First-principles data

Q: What does rev-vdW-DF2 give for SiH₃SiH₂ adsorbed on the (101̄2) facet of TaSi₂ with Si as the terminating layer?
A: The nearest-neighbor distance from adsorbate Si to surface Si is 2.30 Å, the shortest Si-Ta distance (adsorbate Si, surface Ta) is 2.61 Å, the shortest H-Ta distance (adsorbate H, surface Ta) is 1.88 Å, the longest Si-H bond length in the adsorbate is 1.81 Å and the Si–Si bond length in the adsorbate is 2.53 Å.

Task: estimate the ωB97M-V//ωB97X-D3(BJ) result for the gas-phase dissociative ionization e⁻ + MoMeCl5 → MoCl5⁺ + CH3 + 2 e⁻ (remark: not checked against measurements).
Answer: thermodynamic energy threshold E_thr at 0 K 9.78 eV

Task: estimate the PBEsol ΔSCF on r²SCAN+rVV10 geometries result for a surface Mg atom (bonded to 5 O, and to N of the adsorbate; 0.1 Å above the adsorbate-free surface's top heavy atom; one of 3 alike) beside intact adsorbed Zr(NEtMe)4 on clean (100)-oriented MgO surface (surface concentration Γ = 0.71 nm⁻²) (remark: its lab check passed, but had no case like this).
Answer: Mg 2p3/2 binding energy shift relative to the substrate peak 0.41 eV

Task: estimate the r²SCAN+rVV10 result for the etch step (*O)2(*SiH)SiH + H2O2(g) → (*O)2SiH(OH) + *SiH(OH) (H2O2 breaking the Si-Si dimer bond; O inserted in two of its back bonds) on Si(100)-(2×1):H with one H on each dimer atom (1.18 nm² supercell) (remark: its electronic state is in doubt).
Answer: ZPE correction to Ea (from the adsorbed state) -0.09 eV and ZPE(TS) − ZPE(separated reactants) -0.03 eV

Task: estimate the ωB97M-V//ωB97X-D3(BJ) result for the gas-phase reaction MoCl5 + Si(OH)(OSiH3)3 → Mo(OH)Cl4 + SiCl(OSiH3)3 (second reactant: a molecular model of a lone silanol; surface modeled: silica) (remark: not checked against measurements).
Answer: enthalpy of activation at 298 K (doublet pathway, from separated reactants) 32.8 kJ mol⁻¹

Task: estimate the transition-state theory on ωB97M-V//r²SCAN+rVV10 result for H2 adsorbed on amorphous TiO₂ (4.1 OH/nm²) after the reaction Mo(CO)₆ → Mo(CO)₅* + CO (cell footprint 1.46 nm², gas pressure set to 10 Pa) (remark: not checked against measurements; one patch of a glass that a learned potential made).
Answer: log10(equilibrium coverage) of the molecularly adsorbed species at 250 °C, as a fraction of sites and with reactions neglected -7.3

Task: estimate the r²SCAN+rVV10 result for the band of the rock of NH2 bonded to Mo (one mode per cell) at the reacting site after the step N-MoF5* + NH3 → N-MoF4(NH2)* + HF (earlier: MoF6 binds at N-H and loses F as HF; one surface proton had also moved) on β-Si₃N₄(0001) surface terminated with 6.0 NH₂ and 6.0 NH per nm² (1.5 nm² surface cell) (remark: not checked against measurements; the product may have lower forms).
Answer: IR intensity per cell with the field normal to the surface 14 km/mol

Task: estimate the r²SCAN result for an O atom (bonded to 3 In and 1 Ga; 3.87 Å from the defect) at an O vacancy (charge +2; the missing O was bonded to 2 In, 1 Ga and 1 Zn; nearest metals Zn at 2.0 Å, In at 2.4 Å, Ga at 2.6 Å, In at 2.8 Å and Zn at 3.2 Å) in amorphous InGaZnO4 (cooled at 3 K/ps) (remark: such values missed their lab check; a learned potential made the glass).
Answer: ¹⁷O quadrupolar coupling constant C_Q -2.76 MHz and quadrupolar asymmetry parameter ηQ 0.41

Q: What does r²SCAN give for an interstitial O₂ molecule in amorphous In-Ga-Zn oxide (In:Ga:Zn = 5:1:6) (charge -1, as a superoxide ion, with O bonded to Zn at 2.19 Å, In at 2.59 Å, and O bonded to Zn at 2.05 Å) (remark: a learned potential made the glass)?
A: The bond distance R_O–O is 1.326 Å, the highest local vibrational mode frequency of the defect (harmonic, frozen host) is 1178 cm-1 and the mean q_Bader of that O is -0.40 e.

Q: What does r²SCAN-D4/SMD//B3LYP-D4 with no outer waters give for the aqueous conversion of [Fe(C2H8N2)(H2O)4]²⁺ (octahedral, quintet, ligand bound by 2 amine N) to [Fe(C2H8N2)(H2O)3]²⁺ (trigonal bipyramidal, quintet, ligand bound by 2 amine N) (balanced by liquid water; ligand, in any protonation state: ethylenediamine) (remark: not checked against measurements)?
A: The standard-state Gibbs free energy change (25 °C) is 16.1 kJ mol⁻¹.

Q: What does rev-vdW-DF2 give for O₂ on the Ru/Si-terminated CsCl-type RuSi(110) surface (remark: this method missed its lab check on binding energies)?
A: The Gibbs free energy change on adsorption (harmonic) at 200 °C and 10 Pa is -0.39 eV, the Gibbs free energy change on adsorption (harmonic) at 300 °C and 10 Pa is -0.14 eV and the Gibbs free energy change on adsorption (harmonic) at 400 °C and 10 Pa is 0.10 eV.

Q: What does PBEsol + non-self-consistent spin-orbit coupling on rescaled r²SCAN geometries give for a free-standing 1.46 nm thick (100) film of PtAl (space group P213) (12 atomic layers, both faces Al/Pt-terminated and cut 0.92 Å above the next Al/Pt layer)?
A: The DOS at EF is 0.214 states/(eV atom).